SrFe3O4 [R-3c]; PBE+U; volume: 13 Å3/atom